Calculated properties

Rb₁₃Fe₄O₁₇ (P1) by HSE06 hybrid DFT → volume 20.8 Å³/atom
LiSr₂AlS₄ (P2₁) by DFT (PBE) → volume 23.0 Å³/atom
LiCa₆Al (Amm2) by r2SCAN meta-GGA → volume 36.5 Å³/atom
LiCoGaH₅ (P2₁/m) by r2SCAN meta-GGA → net magnetic moment 0.00 μB/atom
Rb₂PtAs₂ (Cmcm) by r2SCAN meta-GGA → volume 30.9 Å³/atom
LaCo₂Zn₂ (I4/mmm) by r2SCAN meta-GGA → largest atomic moment 1.41 μB, magnetisation 0.00 T, size of the spin polarisation at Fermi level 0.0 %, lead of parallel spins over the best other order -38 meV per magnetic atom
CeSc₄GaAl₄ (R3̄m) by r2SCAN meta-GGA → formation energy -0.44 eV/atom
K₂Ca₈O₉ (R3̄m) by r2SCAN meta-GGA → net magnetic moment 0.00 μB/atom
Fe₃O₄F (P1̄) by r²SCAN+U → volume 11.4 Å³/atom
BeHF (P1̄) by r2SCAN meta-GGA → volume 10.5 Å³/atom
SrUON2 (Pnma) by r2SCAN meta-GGA → formation energy -2.13 eV/atom
HgWO4 (C2/c) by r2SCAN meta-GGA → density 9.07 g/cm³, energy above competing phases -29 meV/atom, cohesive energy 5.00 eV/atom; vs expt.: density 9.212 g/cm³ (monoclinic)
hexagonal MnCoSi by r2SCAN meta-GGA → net magnetic moment 0.00 μB/atom
Li₂YScSe₄ (R3̄m) by HSE06 hybrid DFT → volume 21.7 Å³/atom
magnesium peroxide (Pa3̄) by r2SCAN meta-GGA → volume 9.4 Å³/atom
CeMgF₆ (R3̄) by r²SCAN+U → formation energy -3.89 eV/atom
NaSmB₄O₈ (P2₁2₁2) by r2SCAN meta-GGA (remark: 4f levels left out) → theoretical band gap 5.79 eV
KNd2CuSe4 (Cmcm) by DFT (PBE) → formation energy -1.51 eV/atom
Na₂CdSe₂ (Iba2) by HSE06 hybrid DFT → net magnetic moment 0.00 μB/atom
copper hydroxyfluoride (P2₁) by r²SCAN+rVV10 → formation energy -1.31 eV/atom
cerium bromide (P6₃/m) by r2SCAN meta-GGA → density 5.07 g/cm³, energy above competing phases -208 meV/atom, cohesive energy 4.20 eV/atom; vs expt.: density 5.18 g/cm³ (hexagonal, 298 K)
LiMnCrCl6 (R3) by r2SCAN meta-GGA → density 2.85 g/cm³, cohesive energy 3.41 eV/atom
Pb2InBr3Cl2 (I4cm) by HSE06 hybrid DFT → theoretical band gap 3.36 eV
Sc₄AlSn (P6̄m2) by DFT (PBE) → formation energy -0.45 eV/atom